rev-vdW-DF2 gives HCOOH* → COOH* + H* on Ru(10-15) at a p-cymene precoverage of 0.6 nm⁻² (1.69 nm² cell, cymene: p-cymene) (remark: the search may have missed a lower arrangement of the layer) a C-H distance in the transition state (breaking bond) of 1.19 Å, a magnitude of the transition state's imaginary frequency (rigid slab) of 267 cm-1, a net Bader charge on the adsorbate in the transition state of -0.48 e and a zero-point correction to the forward barrier of -0.08 eV.